DFT results

## Sn<sub>5</sub>SSe<sub>3</sub>Te (#160), +1.5% uniaxial strain along [0001]
HSE06 results
volume: 28.3 Å³/atom

## CrS (#194), on the lattice of CrSe
BEEF-vdW results
magnetic moment: 2.00 μB/atom

## Cu2GeTe3 (Imm2), -2.25% uniaxial strain along [001]
LDA results
volume: 25.8 Å³/atom

## Mg<sub>2</sub>Zn<sub>3</sub>O<sub>5</sub> (#139)
mBEEF results
remark: doubtful: it includes the strain energy of another functional's geometry
formation energy: -2.07 eV/atom